DFT results

We ran DFT-r2SCAN on the (010) face of ScAlGe (Cmcm, #63) (19.6 Å film) and found that its ⟨d_NN⟩ is 2.709 Å, its slab thickness d between the centres of the outermost atoms is 18.08 Å and its shortest interatomic distance is 2.658 Å. When the (0001) face of Fe₃Pt (R-3m, #166) (4.3 Å film) is calculated with DFT-PBEsol, the ⟨d_NN⟩ is 2.354 Å, the slab thickness d between the centres of the outermost atoms is 3.444 Å and the shortest interatomic distance is 2.264 Å. When the (100) surface of Ti2Pd2Ag (P4/mbm) (14.8 Å film) is calculated with DFT-r2SCAN, the ⟨d_NN⟩ is 2.645 Å, the slab thickness d between the centres of the outermost atoms is 13.23 Å and the shortest interatomic distance is 2.548 Å. When the (100) surface of In4GaAsSb4 (I-4m2) (6.7 Å film) is calculated with DFT-r2SCAN, the ⟨d_NN⟩ is 2.734 Å, the slab thickness d between the centres of the outermost atoms is 5.199 Å and the shortest interatomic distance is 2.643 Å. When a sheet of TiS2 (P63mc) (2 layers) is calculated with HSE06+D3, the ⟨d_NN⟩ is 2.407 Å, the thickness excluding van der Waals radii is 8.786 Å and the average spacing between adjacent layers is 5.981 Å. We ran DFT-r2SCAN on the (11-20) face of La₂AgIn₃ (P3m1, #156) (7.3 Å film) and found that its ⟨d_NN⟩ is 3.038 Å, its slab thickness d between the centres of the outermost atoms is 5.406 Å and its shortest interatomic distance is 2.810 Å. When the (110) face of TiPdNiGa (F-43m, #216) (4.2 Å film) is calculated with DFT-r2SCAN, the ⟨d_NN⟩ is 2.430 Å, the slab thickness d between the centres of the outermost atoms is 2.349 Å and the shortest interatomic distance is 2.339 Å. We ran DFT-HSE06 on the (100) face of ordered Ga₀.₅Al₀.₅N (Pna2₁, #33) (8.2 Å film) and found that its ⟨d_NN⟩ is 1.831 Å, its slab thickness d between the centres of the outermost atoms is 6.300 Å and its shortest interatomic distance is 1.757 Å. When the (100) face of NbCu₂ (I4/mmm, #139) (8.1 Å film) is calculated with DFT-r2SCAN, the ⟨d_NN⟩ is 2.504 Å, the slab thickness d between the centres of the outermost atoms is 6.651 Å and the shortest interatomic distance is 2.437 Å. We ran DFT-PBEsol on a (100) film of Pt₂Al (about 11 Å thick, with Pd for the outermost Pt) and found that its ⟨d_NN⟩ is 2.558 Å, its thickness excluding van der Waals radii is 10.03 Å and its nearest-neighbor distance between a substituted site and the rest of the film is 2.642 Å. We ran DFT-r2SCAN on the (110) face of Mo₂RuCu (P4mm, #99) (4.5 Å film) and found that its ⟨d_NN⟩ is 2.547 Å, its slab thickness d between the centres of the outermost atoms is 2.757 Å and its shortest interatomic distance is 2.524 Å. When a sheet of TaTe₄I (P-1, #2) (2 layers) is calculated with HSE06+D3, the ⟨d_NN⟩ is 2.871 Å, the thickness excluding van der Waals radii is 11.37 Å and the average spacing between adjacent layers is 6.902 Å.